Calculated properties

- vacancy-ordered double perovskite cesium tellurium bromide [Fm-3m], element: Br: r2SCAN meta-GGA electric field gradient V<sub>zz</sub> at the Br site 37.20 10²¹ V/m², η<sub>Q</sub>(Br) 0.00, ⁷⁹Br nuclear quadrupole coupling constant 277.7 MHz, NQR transition frequency ν(⁷⁹Br) 138.8 MHz